{"formula": "D022 niobium trialuminide", "case": "tin incorporated on the aluminum sublattice (site 1 of 2), site fraction 1/27", "xc": "SCAN+rVV10", "remark": "doubtful: it includes the strain energy of another functional's geometry", "ΔE_sub [eV]": 1.24}
{"formula": "zirconium iron silicide ZrFe4Si2", "sg": "#136", "xc": "DFT (PBEsol)", "formation energy [eV/atom]": -0.59}
{"formula": "tin germanide Sn5Ge7", "sg": "#143", "case": "arsenic incorporated on the germanium sublattice (next to 4 Sn), site fraction 1/21", "xc": "r²SCAN+rVV10", "electronic density of states near the Fermi level (within about 0.4 eV) [states/eV per atom]": 0.181}
{"formula": "aluminum arsenate (AlAsO4)", "sg": "#4", "case": "(100) slab, 13.3 Å thin film", "xc": "AM05", "remark": "doubtful: a missing or small moment may come from starting with too little spin, or none", "work function φ [eV]": 7.21}
{"formula": "antiperovskite Sr3SnO", "case": "silver incorporated on the strontium sublattice, site fraction 1/24", "xc": "hybrid DFT (HSE06)", "remark": "doubtful", "ΔE_sub [eV]": 1.97}
{"formula": "K2MnGeF6(10-10) slab", "sg": "#148", "case": "3.5 Å thin film", "xc": "DFT (PBEsol)", "ionisation energy [eV]": 4.46}
{"formula": "TlGeI3", "sg": "Pnma", "case": "(010) surface, 4.3 Å film", "xc": "sX-LDA", "ionisation energy [eV]": 6.41}
{"formula": "Mn-Co compound Mn2Co", "sg": "#141", "xc": "DFT (PBEsol)", "remark": "not the ground state; doubtful; without LO-TO splitting", "ω_max(Γ) [cm-1]": 287}